Computed values

formula & space group & system & functional & formation energy from the elements [eV/atom] & measured \\
\hline
LuScAl2O6 & Pmc21 & - & DFT (r2SCAN) & -3.58 & - \\
CaZn3S4 & Pmn21, #31 & - & DFT (r2SCAN) & -1.28 & - \\
CaF2 & Fddd, #70 & - & DFT (r2SCAN) & -3.93 & CaF2 (fluorite, Fm-3m): formation enthalpy = -1228 kJ/mol (298.15 K) \\
Zn2Sc2O5 & C2/c & - & DFT (r2SCAN) & -2.80 & - \\
Cd2Sc2O5 & Cmcm, #63 & - & DFT (r2SCAN) & -2.64 & - \\
YW4B & C2/m, #12 & - & DFT (r2SCAN) & -0.10 & - \\
Mg4HfN4 & R-3m, #166 & - & DFT (r2SCAN) & -1.05 & - \\
RuPoBr6 & P1, #1 & - & r²SCAN+rVV10 & -0.38 & - \\
TcMn2Os & Pmm2, #25 & treated as non-magnetic & DFT (r2SCAN) & 0.25 & - \\
NbNi3Se5 & P4/mmm, #123 & - & r²SCAN+rVV10 & -0.43 & - \\
Be3In2O4 & I-4m2, #119 & - & DFT (r2SCAN) & -2.13 & - \\
Ag3Sn2Ge3P6 & I-43m & - & DFT (r2SCAN) & -0.07 & - \\